First-principles data

Compound, Space group, Theory, Remark, Structural energy difference relative to the R-3c form [meV/atom]
TeO3, P6322, LDA, doubtful: it includes the strain energy of another functional's geometry, 63.01